First-principles data

Li2BaGeS4 [I-42m] by r2SCAN -> energy separation between the two highest valence bands 0.31 eV
CsP [#19] by r2SCAN+rVV10 -> electron effective mass 0.63 m0
Au2ZnSn [#59] by r2SCAN -> unscreened Drude plasma energy 6.90 eV, minimum unscreened ħω_p over polarizations 6.19 eV, energy of the lowest plasmon mode 11.71 eV, Q_LSP (−ε′/ε″) at 633 nm 0.32, solar absorptivity of the opaque material 27 %, fraction of daylight transmitted by a 10-nm-thick film 18 %
AgInO(SO4) [#15] by r2SCAN -> calculated density 5.22 g/cm^3
Nb3Ru5B2 [#127] by r2SCAN -> C_abs/V of a small sphere in water (400–700 nm) 5.8 μm²/μm³, C_abs/V of a small sphere in water (700–1350 nm) 1.8 μm²/μm³
Mn2MoGa [#123] by r2SCAN -> magnetization M 1.4 Bohr magnetons per atom
K2NaTlBr6 [P21/c] by r2SCAN+rVV10 -> formation enthalpy -1.4 eV/atom
Nb2VTe4 [#12] by r2SCAN -> niobium 4d density of states at the Fermi energy per eV per niobium atom 0.74, vanadium 3d density of states at the Fermi energy per eV per vanadium atom 0.83, tellurium 5s density of states at the Fermi energy per eV per tellurium atom 0.010, tellurium 5p density of states at the Fermi energy per eV per tellurium atom 0.15
TiMnPt6 [P4/mmm] by r2SCAN -> unscreened Drude plasma energy 4.64 eV, minimum unscreened ħω_p over polarizations 4.22 eV, solar absorptivity of the opaque material 37 %, fraction of daylight transmitted by a 10-nm-thick film 10 %, hyperbolic window width 0.00 eV, average interband dielectric loss factor ε″ over the 800–2500 nm band 36
Ca4Cu3In [#25] by r2SCAN -> shortest Cu–Cu distance 2.49 angstrom, shortest Cu–In distance 2.67 angstrom, shortest Ca–Cu distance 2.96 angstrom, shortest Ca–In distance 3.19 angstrom
MnFeSi2 [#123] by r2SCAN -> atomic volume 10 Å3/atom
CdZnAsI [#160] by r2SCAN+rVV10 -> average QTAIM atomic volume of Cd 23.7 Å^3, average QTAIM atomic volume of Zn 18.5 Å^3, average QTAIM atomic volume of As 30.7 Å^3, average QTAIM atomic volume of I 42.3 Å^3